DFT results

Crystal & Symmetry & Functional & Result \\
\hline
KWSe$_2$ & #2 & DFT-r2SCAN & optical dielectric constant 10.55; minimum optical vibrational frequency 33 cm^-1; ω$_{max}$(Γ) with LO–TO splitting 301 cm^-1; largest principal refractive index 3.78; ⟨Z*⟩(W) -0.19 e \\
Na3Li9As4 & Pm-3m & DFT-r2SCAN & optical dielectric constant 6.95; lowest zone-center optical phonon frequency 37 cm^-1; ω$_{max}$(Γ) with LO–TO splitting 425 cm^-1; average polar-mode frequency ⟨ω⟩ 41 cm^-1 \\
BaNdO(BO$_3$) & #6 & DFT-r2SCAN & optical dielectric constant 3.50; lowest zone-center optical phonon frequency 35 cm^-1; ω$_{max}$(Γ) with LO–TO splitting 1367 cm^-1; average polar-mode frequency ⟨ω⟩ 116 cm^-1 \\
LiInTiS$_4$ & #74 & DFT-r2SCAN & optical dielectric constant 9.02; lowest zone-center optical phonon frequency -108 cm^-1; ω$_{max}$(Γ) with LO–TO splitting 410 cm^-1 \\